When an iridium dopant on a zinc site in Zn4SeS3 (P-43m, no. 215) (alloy with an ordered atomic arrangement) is calculated with r2SCAN with HSE06 band edges, the ZPL position for electron capture by a center of charge +1 is 2.03 eV, the reorganisation energy λ for electron capture by a centre of charge +1 is 0.32 eV, the mean phonon energy of the q → q − 1 electron-capture transition with q = +1 is 28 meV, the lower limit of the Huang-Rhys parameter for electron capture at q = +1 is 11.4, the classical barrier height E_b for radiationless electron capture at defect charge +1 is 2.27 eV and the emission FWHM at room temperature for electron capture in charge state +1 is 0.32 eV.
When polar orthorhombic (Pca21) ZrO2 with Sc on 3.12% of the cation sites and H on 1.56% of the anion sites (stress-free, one quasi-random Zr31ScO63H cell) is calculated with PBEsol (remark: not checked against measurements), the a is 5.251 Å, the b is 5.049 Å and the cell length c is 5.072 Å.
When an excess Zn atom in BPSG with B:P:Si = 3:2:14 (most stable site in each amorphous cell, cell-averaged) is calculated with r2SCAN+rVV10 on r2SCAN geometries (remark: not checked against measurements; the glass is a bond-switching model), the transition level ε(+2/+1) measured from the VBM is 2.46 eV and the transition level ε(+1/0) measured from the VBM is 2.68 eV.
We ran PBEsol ΔSCF on r2SCAN+rVV10 geometries on a Ti atom (bonded to 4 O, and to O of the surface) of intact adsorbed Ti(OiPr)4 on MgO(100) (clean surface) (0.57 nm⁻² coverage) (remark: its lab check passed, but had no case like this; its calibration, in a metal, may not carry over; less sure, as electrons probably drifted into a level that the hole pulls down; less sure for a transition metal in a compound) and found that its E_B(Ti 2p3/2) (adsorbate-free surface E_vac = 0, calibrated to one experimental line) is 461.43 eV.
We ran HSE06 on r2SCAN geometries on Zn interstitial in a-SiBCN with 8% H (0 charge state, average over supercells) (remark: not checked against measurements; the glass is a bond-switching model; the guest binds to a flaw of the glass in some cells) and found that its migration barrier over 10 Å from the lowest-energy site is 3.33 eV.
We ran HSE06 ΔSCF on r2SCAN+rVV10 geometries on a surface O atom (bonded to H and Hf, and to Al of the adsorbate; 0.1 Å above the adsorbate-free surface's top heavy atom) beside the adsorbed product of the step O-H* + AlMe3 → O-AlMe2* + CH4 on HfO2(-111) (monoclinic, hydroxylated, 2.3 terminal OH nm⁻² + 2.3 bridging OH nm⁻²) (0.76 nm⁻² coverage) (remark: its lab check passed, but had no case like this; the product may have lower forms) and found that its E_B(O 1s) (adsorbate-free surface E_vac = 0, calibrated to one experimental line) is 537.26 eV and its XPS chemical shift of O 1s from the substrate component is 2.07 eV.
We ran CCSD(T)//ωB97X-D3(BJ) on the vapor-phase ligand metathesis of HfH2(CH3O)2 with AlH3 giving HfH3(CH3O) and AlH2(CH3O) (remark: not checked against measurements; the saddle lies below the separated products; its basis overbinds saddles with such heavy atoms, so the barrier is probably too low) and found that its singlet TS enthalpy relative to isolated reactants (T = 298 K) is -63.7 kJ mol⁻¹.
We ran transition-state theory on r2SCAN+rVV10 on the reaction O-H* + O-Sn(OMe)3* → (O)2Sn(OMe)2* + MeOH (later ligand exchange; following O-H* + Sn(OMe)4 → O-Sn(OMe)3* + MeOH; the grafted Sn is bonded to one O and one OH of the surface) on hydroxylated rutile SnO2(110), with 4.7 terminal OH and 4.7 bridging OH per nm² (1.29 nm² cell) (remark: this method missed its lab check on barriers; a lower path may exist; sensitive to the slab's thickness; the products lie above the transition state; the starting surface has a lower form) and found that its log10 k (k in s⁻¹) at 100 °C is 7.0, its log10 k (k in s⁻¹) at 200 °C is 8.2, its log10 k (k in s⁻¹) at 300 °C is 9.0 and its log10 k (k in s⁻¹) at 400 °C is 9.5.